When CsRbCd2Al2Te6 (C2/c) (temperature: 300) is calculated with Boltzmann equation in r²SCAN, the BTE-calculated mean phonon thermal conductivity κph at room temperature using the r²SCAN functional is 0.31 W m-1 K-1, the lowest directional κL at room temperature (r2SCAN, phonon BTE) is 0.16 W m-1 K-1, the lattice thermal conductivity anisotropy ratio κ_max/κ_min at room temperature (BTE, r2SCAN) is 2.47, the average frequency-normalised phonon linewidth at room temperature (Boltzmann transport, r2SCAN) is 6.01 % and the proportion of κL due to wave-like phonon tunnelling at room temperature (Boltzmann equation, r2SCAN) is 46.03 %. We ran Boltzmann equation in r²SCAN on Sr4Ag2HgCd3V6O24 (C2/c) (temperature: 300) and found that its BTE-calculated mean phonon thermal conductivity κph at room temperature using the r²SCAN functional is 0.99 W m-1 K-1, its lowest directional κL at room temperature (r2SCAN, phonon BTE) is 0.87 W m-1 K-1, its lattice thermal conductivity anisotropy ratio κ_max/κ_min at room temperature (BTE, r2SCAN) is 1.20, its mean phonon Γ/ω (r2SCAN, 300 K) is 6.0 % and its relative coherence contribution to the lattice thermal conductivity at room temperature (r2SCAN) is 65 %. When hexagonal Al2ZnCa4Si3Te2 (P63/mmc) (temperature: 300) is calculated with Boltzmann equation in r²SCAN (remark: without scattering by electrons; metallic, and in good metals electrons carry most of the heat; the lattice part leaves out scattering by electrons, so may be too high), the BTE-calculated mean phonon thermal conductivity κph at room temperature using the r²SCAN functional is 4.64 W m-1 K-1, the r2SCAN phonon thermal conductivity κph in the direction of poorest heat conduction at room temperature is 2.61 W m-1 K-1 and the maximum-to-minimum directional phonon thermal conductivity ratio at room temperature from the r²SCAN functional is 2.2. When monoclinic Te2S (C2) (temperature: 300) is calculated with Boltzmann equation in r²SCAN+rVV10, the BTE-calculated mean phonon thermal conductivity κph at room temperature using the r²SCAN functional is 2.20 W m-1 K-1, the lowest directional κL at room temperature (r2SCAN, phonon BTE) is 1.20 W m-1 K-1, the lattice thermal conductivity anisotropy ratio κ_max/κ_min at room temperature (BTE, r2SCAN) is 2.84, the average frequency-normalised phonon linewidth at room temperature (Boltzmann transport, r2SCAN) is 1.95 % and the proportion of κL due to wave-like phonon tunnelling at room temperature (Boltzmann equation, r2SCAN) is 1.51 %.